r2SCAN+D3(BJ) predicts that Ga2Al3B3As8 (P-6m2) has a V/N of 21.8 A^3/atom.
sX-LDA predicts that Cu2O (Fm-3m) has a computed band-gap energy of 0.00 eV. Experimentally, Cu2O (cuprite, Pn-3m) has a band gap of 2.0 eV.
N12 gives NbHf2SiC4 (P3m1) a V/N of 13.5 A^3/atom.
DFT-LDA predicts that monoclinic ScOF (P2_1/c) (-1% biaxial strain in the (001) plane) (remark: doubtful) has a hole effective mass (harmonic mean over directions) of 1.930 m₀.
HSE06 hybrid DFT predicts that Sn3GeTe4 (Pmmm) (remark: doubtful: it includes the strain energy of another functional's geometry) has an energy relative to the P2/c ordering of -0.976 meV atom⁻¹.
r2SCAN meta-GGA predicts that CaGa2Te4 (Cccm) has a CBM effective mass of 0.24 m₀.
PET-MAD-S 1.6 (machine-learned potential) predicts that Hf4RhCu (Cmmm) has a V/N of 18.5 A^3/atom.
rVV10 gives Mg2ScAs2 (P-3m1) (-3% biaxial strain in the (10-10) plane) a V/N of 20.8 A^3/atom.